[rev-vdW-DF2] bare m-HfO₂(001) surface, ordered monolayer of the thiol C6H6S (R-SH → RS* + H*, R = phenyl, H* on a surface anion), 2.53 molecules per square nanometre, with 2 in the computational cell (remark: not checked against measurements; includes a rearrangement of the surface): per-molecule reaction energy ΔEr (from the uncoated surface and gaseous reactant, ΔEr < 0 favorable) = -1.89 eV, SAM formation energy per area vs the unfunctionalized surface and gas-phase precursor (favorable when negative) = -4.8 eV/nm²
[rev-vdW-DF2] bare TiN(100), ordered monolayer of the thiol C4H10S (R-SH → RS* + ½ H2, R = butyl), 3.74 molecules per nm², 1 per cell (remark: not checked against measurements): per-molecule reaction energy ΔEr (from the uncoated surface and gaseous reactant, ΔEr < 0 favorable) = -1.41 eV, SAM formation energy per area vs the unfunctionalized surface and gas-phase precursor (favorable when negative) = -5.3 eV/nm², work function of the bare surface = 3.20 eV
[r2SCAN+rVV10 on rev-vdW-DF2 geometries] pristine anatase TiO₂(101), ordered monolayer of the amine C4H11N (R-NH2 → RNH2*, R = butyl), 2.58 molecules per square nanometre, with 1 in the computational cell (remark: not checked against measurements): per-molecule reaction energy ΔEr (from the uncoated surface and gaseous reactant, ΔEr < 0 favorable) = -1.63 eV
[optB88-vdW on rev-vdW-DF2 geometries] pristine Au(111), ordered monolayer of the alkyne C10H18 (R-C≡CH → RCC* + ½ H2, R = octyl), 4.58 molecules per square nanometre, with 1 in the computational cell (remark: not checked against measurements; without the herringbone reconstruction): per-molecule reaction energy ΔEr (from the uncoated surface and gaseous reactant, ΔEr < 0 favorable) = -0.62 eV